Calculated properties

crystal & space group & functional & remark & elastic constant C11 [GPa] & elastic constant C12 [GPa] & elastic constant C13 [GPa] & elastic constant C33 [GPa] & elastic constant C44 [GPa] \\
\hline
In2Al3N4As & R3m & PET-OMAD-S (machine-learned potential) & - & 195.4 & 109.3 & 35.12 & 138.2 & -155.7 \\
AuInSb & P3m1 & SevenNet-l3i5 (machine-learned potential) & - & 42.06 & 44.66 & 37.13 & 54.32 & -2.75 \\
Pt$_2$PdZn$_4$ & I4/mmm & PET-OMAD-S (machine-learned potential) & doubtful: the cell is unstable against strain in DFT & 135.8 & 165.1 & 127.0 & 214.7 & 75.53 \\
BaMgO2 & P4/nmm & DFT-PBEsol & doubtful: the cell is unstable against strain in DFT & 98.96 & 178.5 & 43.03 & 175.2 & 39.97 \\